First-principles data

compound & symmetry & theory & remark & result \\
\hline
SrIr$_{2}$P$_{2}$ & P3$_{2}$21 & r²SCAN + SOC & The undoped crystal's own electrons and holes change the coefficient by 10 μV/K or more up to 10¹⁸ per cm³ at 300 K, up to 10²⁰ at 600 K and up to 10²⁰ at 900 K, and the second set's often at heavier doping and lower temperature too. Those values, of which some even have their sign reversed, hang on the gap, and on giving electrons and holes the same relaxation time. r2SCAN usually makes a gap too narrow. HSE06 gives these bands a gap of 0.51 eV & intrinsic σ/τ at 300 K 0.026 ×10¹⁸ per Ω m s; intrinsic σ/τ at 600 K 1.0 ×10¹⁸ per Ω m s; intrinsic σ/τ at 900 K 3.9 ×10¹⁸ per Ω m s \\
InSe$_{2}$ & C2/m & HSE06 + SOC & - & undoped electrical conductivity over relaxation time along the best-conducting direction at 600 K 0.0019 ×10¹⁸ per Ω m s; undoped electrical conductivity over relaxation time along the best-conducting direction at 900 K 0.058 ×10¹⁸ per Ω m s; intrinsic conductivity per relaxation time σ/τ at 600 K along the second most conductive axis 0.0012 ×10¹⁸ per Ω m s; intrinsic conductivity per relaxation time σ/τ at 900 K along the second most conductive axis 0.035 ×10¹⁸ per Ω m s; intrinsic conductivity per relaxation time σ/τ at 600 K along the least conductive axis 0.00043 ×10¹⁸ per Ω m s; intrinsic conductivity per relaxation time σ/τ at 900 K along the least conductive axis 0.013 ×10¹⁸ per Ω m s \\
SbAsSe3 & P21/m & r²SCAN + SOC & The undoped crystal's own electrons and holes change the coefficient by 10 μV/K or more up to 10¹⁹ per cm³ at 600 K and up to 10²⁰ at 900 K, and the second set's often at heavier doping and lower temperature too. Those values, of which some even have their sign reversed, hang on the gap, and on giving electrons and holes the same relaxation time. r2SCAN usually makes a gap too narrow. HSE06 gives these bands a gap of 0.54 eV & undoped electrical conductivity over relaxation time along the best-conducting direction at 300 K 0.0079 ×10¹⁸ per Ω m s; undoped electrical conductivity over relaxation time along the best-conducting direction at 600 K 0.52 ×10¹⁸ per Ω m s; undoped electrical conductivity over relaxation time along the best-conducting direction at 900 K 2.7 ×10¹⁸ per Ω m s; intrinsic conductivity per relaxation time σ/τ at 300 K along the second most conductive axis 0.0037 ×10¹⁸ per Ω m s; intrinsic conductivity per relaxation time σ/τ at 600 K along the second most conductive axis 0.24 ×10¹⁸ per Ω m s; intrinsic conductivity per relaxation time σ/τ at 900 K along the second most conductive axis 1.3 ×10¹⁸ per Ω m s \\
ordered Sn$_{0.75}$Ge$_{0.25}$O$_{2}$ & Immm & r²SCAN + SOC & - & intrinsic σ/τ at 900 K 8.7e-05 ×10¹⁸ per Ω m s \\